When Si (Fd-3m) doped with 0.781 at.% substitutional Ge (3.9×10²⁰ cm⁻³) (non-SOC calculation, ordered array of neutral impurities, host at its undoped r2SCAN lattice constants) is calculated with LAK on r2SCAN geometries (remark: the same calculation in HSE06 missed its lab check), the calculated ΔEg on doping (host-like band edges) is -0.003 eV.
When ZnO (P63mc) with Br on 6.25% of the O sites (2.6×10²¹ cm⁻³) (periodic array of neutral dopants, at the undoped r2SCAN lattice, no spin-orbit coupling) is calculated with TASK on r2SCAN geometries (remark: the same calculation in HSE06 missed its lab check), the calculated ΔEg on doping (host-like band edges) is -0.158 eV.
We ran TASK on r2SCAN+rVV10 geometries on P-doped 2H-MoSe2 (P63/mmc) with 2.08% of Se sites substituted (6.7×10²⁰ cm⁻³) (periodically doped bulk layered solid, neutral dopants, cell held at the pristine r2SCAN+rVV10 size and shape, no spin-orbit interaction) (remark: the same calculation in HSE06 missed its lab check) and found that its calculated ΔEg on doping (host-like band edges) is -0.104 eV.
We ran TASK on r2SCAN geometries on ZnO (hexagonal, P63mc) with 6.25% Y occupancy on the Zn site (2.6×10²¹ cm⁻³) (non-SOC calculation, ordered array of neutral impurities, host at its undoped r2SCAN lattice constants) (remark: the same calculation in HSE06 missed its lab check) and found that its calculated ΔEg on doping (host-like band edges) is -0.084 eV.
We ran LAK on r2SCAN+rVV10 geometries on 2H-MoS2 (P63/mmc) with Ta on 2% of the Mo sites (3.7×10²⁰ cm⁻³) (bulk layered crystal, periodic array of neutral dopants, at the undoped r2SCAN+rVV10 lattice, no spin-orbit coupling) (remark: the same calculation in HSE06 missed its lab check) and found that its calculated ΔEg on doping (host-like band edges) is -0.027 eV.
When monoclinic Ga2O3 (β phase, C2/m) with a substitutional Mo density of 9.5×10²⁰/cm³ (2.5% of the Ga lattice sites) (r2SCAN cell dimensions of the dopant-free crystal, periodic neutral dopants on 6-coordinate sites with O ligands, spin-orbit effects excluded) is calculated with TASK on r2SCAN geometries (remark: not checked against measurements; other states lie between the host-like edges), the calculated ΔEg on doping (host-like band edges) is 0.097 eV.
When V-doped 2H-MoS2 (P63/mmc) with 2% of Mo sites substituted (3.7×10²⁰ cm⁻³) (periodically doped bulk layered solid, neutral dopants, cell held at the pristine r2SCAN+rVV10 size and shape, no spin-orbit interaction) is calculated with TASK on r2SCAN+rVV10 geometries (remark: the same calculation in HSE06 missed its lab check; the band edge that is followed isn't the host's outermost in this method), the calculated ΔEg on doping (host-like band edges) is -0.035 eV.
We ran LAK on r2SCAN geometries on InGaZnO4 (R3m) doped with tin to 7.7×10²⁰ atoms/cm³ (6.25% of the gallium sites) (Ga and Zn on separate crystal planes, periodically arranged neutral dopants, cell fixed to the undoped r2SCAN one, spin-orbit interaction omitted) (remark: the same calculation in HSE06 missed its lab check) and found that its calculated ΔEg on doping (host-like band edges) is -0.085 eV.
We ran r²SCAN on Si-doped GaN (P63mc, 2.08% of Ga sites substituted, 9.2×10²⁰ cm⁻³) (non-SOC calculation, ordered array of neutral impurities, host at its undoped r2SCAN lattice constants) (remark: the same calculation in HSE06 missed its lab check) and found that its calculated ΔEg on doping (host-like band edges) is -0.004 eV.
We ran r²SCAN on GaN (P63mc) with Mg on 2.08% of the Ga sites (9.2×10²⁰ cm⁻³) (periodic array of neutral dopants, at the undoped r2SCAN lattice, no spin-orbit coupling) (remark: the same calculation in HSE06 missed its lab check) and found that its calculated ΔEg on doping (host-like band edges) is 0.031 eV.
When SnO2 (tetragonal, P42/mnm) with 6.25% Pb occupancy of the Sn site (1.7×10²¹ cm⁻³) (non-SOC calculation, ordered array of neutral impurities, host at its undoped r2SCAN lattice constants) is calculated with HSE06 on r2SCAN geometries (remark: this method missed its lab check), the calculated ΔEg on doping (host-like band edges) is -0.156 eV.
We ran LAK on r2SCAN geometries on SnO2 (P42/mnm) with H on 2.08% of the O sites (1.1×10²¹ cm⁻³) (periodic array of neutral dopants, at the undoped r2SCAN lattice, no spin-orbit coupling) (remark: the same calculation in HSE06 missed its lab check) and found that its calculated ΔEg on doping (host-like band edges) is 0.248 eV.
We ran TASK on r2SCAN geometries on Sn-doped In2O3 (Ia-3, 9.5×10²⁰ cm⁻³, 3.12% of In sites substituted) (neutral dopants periodically arranged on sites of symmetry -3 with 6-fold oxygen coordination, undoped lattice constants from r2SCAN, SOC omitted) (remark: the same calculation in HSE06 missed its lab check; another form is close in energy, and other methods may prefer it) and found that its calculated ΔEg on doping (host-like band edges) is -0.092 eV.
When Zn-substituted GaAs (F-43m, Ga-site dopant fraction 6.25%, dopant concentration 1.4×10²¹ cm⁻³) (non-SOC calculation, ordered array of neutral impurities, host at its undoped r2SCAN lattice constants) is calculated with HSE06 on r2SCAN geometries (remark: this method missed its lab check), the calculated ΔEg on doping (host-like band edges) is -0.020 eV.
We ran TASK on r2SCAN geometries on Ge (Fd-3m) doped with 1.56 at.% substitutional C (6.8×10²⁰ cm⁻³) (neutral dopants in a periodic supercell, undoped r2SCAN lattice parameters, without SOC, CBM taken at L) (remark: the same calculation in HSE06 missed its lab check; other states lie between the host-like edges; the band edge that is followed isn't the host's outermost in this method) and found that its calculated ΔEg on doping (host-like band edges) is -0.085 eV.
When Ge (Fd-3m) with Ga on 1.56% of the Ge sites (6.8×10²⁰ cm⁻³) (periodic array of neutral dopants, at the undoped r2SCAN lattice, no spin-orbit coupling, conduction band edge taken at L) is calculated with r²SCAN (remark: the same calculation in HSE06 missed its lab check; the band edge that is followed isn't the host's outermost in this method), the calculated ΔEg on doping (host-like band edges) is -0.025 eV.
We ran r²SCAN on Ge (Fd-3m) doped with 0.463 at.% substitutional Sn (2.0×10²⁰ cm⁻³) (neutral dopants in a periodic supercell, undoped r2SCAN lattice parameters, without SOC, CBM taken at L) (remark: the same calculation in HSE06 missed its lab check; other states lie between the host-like edges; the band edge that is followed isn't the host's outermost in this method) and found that its calculated ΔEg on doping (host-like band edges) is 0.000 eV.
We ran TASK on r2SCAN geometries on GaAs (F-43m) with Si on 3.7% of the As sites (8.1×10²⁰ cm⁻³) (periodic array of neutral dopants, at the undoped r2SCAN lattice, no spin-orbit coupling) (remark: the same calculation in HSE06 missed its lab check) and found that its calculated ΔEg on doping (host-like band edges) is -0.049 eV.
We ran LAK on r2SCAN geometries on SiGe (space group F-43m) doped with 2.2×10²⁰ cm⁻³ C occupying 0.926% of the Ge sublattice (ordered alloy, periodic dopants in charge state q = 0, undoped lattice parameters from r2SCAN, w/o SOC) (remark: the same calculation in HSE06 missed its lab check) and found that its calculated ΔEg on doping (host-like band edges) is -0.004 eV.
We ran r²SCAN on In-doped Si3Ge (P-4m2, 1.5×10²¹ cm⁻³, 4.17% of Si sites substituted) (ordered alloy, periodic array of neutral dopants, site beside 2 Si and 2 Ge, at the undoped r2SCAN lattice, site symmetry mm2, no spin-orbit coupling) (remark: the same calculation in HSE06 missed its lab check; another form is close in energy, and other methods may prefer it) and found that its calculated ΔEg on doping (host-like band edges) is -0.197 eV.
We ran LAK on r2SCAN geometries on Si (Fd-3m) doped with 1.85 at.% substitutional Ga (9.2×10²⁰ cm⁻³) (non-SOC calculation, ordered array of neutral impurities, host at its undoped r2SCAN lattice constants) (remark: the same calculation in HSE06 missed its lab check) and found that its calculated ΔEg on doping (host-like band edges) is -0.114 eV.
We ran r²SCAN on Tl-doped In2O3 (Ia-3, 9.5×10²⁰ cm⁻³, 3.12% of In sites substituted) (neutral dopants periodically arranged on sites of symmetry 2 with 6-fold oxygen coordination, undoped lattice constants from r2SCAN, SOC omitted) (remark: the same calculation in HSE06 missed its lab check; another form is close in energy, and other methods may prefer it; other states lie between the host-like edges) and found that its calculated ΔEg on doping (host-like band edges) is -0.075 eV.
We ran LAK on r2SCAN geometries on GaN (P63mc) with S on 2.08% of the N sites (9.2×10²⁰ cm⁻³) (periodic array of neutral dopants, at the undoped r2SCAN lattice, no spin-orbit coupling) (remark: the same calculation in HSE06 missed its lab check) and found that its calculated ΔEg on doping (host-like band edges) is 0.024 eV.
When GaAs (space group F-43m) doped with 8.1×10²⁰ cm⁻³ C occupying 3.7% of the As sublattice (non-SOC calculation, ordered array of neutral impurities, host at its undoped r2SCAN lattice constants) is calculated with TASK on r2SCAN geometries (remark: the same calculation in HSE06 missed its lab check), the calculated ΔEg on doping (host-like band edges) is -0.305 eV.